Computed values

Q: What does ωB97X-D3(BJ) give for gaseous Nb(PH2)Cl4?
A: The dipole moment is 0.96 D.